Compound & Symmetry & System & Functional & V/N [Å³/atom] \\
\hline
lutetium selenide (LuSe5) & #63 & - & r2SCAN+D3(BJ) & 26.7 \\
CuGaOSe & P3m1 & at 7.5 GPa & r2SCAN & 15.7 \\
Sb4S3 & #166 & +2% (0001) biaxial strain & rev-vdW-DF2 & 26.4 \\
tin platinum sulfide (SnPt3S8) & #12 & - & r2SCAN+D3(BJ) & 19.9 \\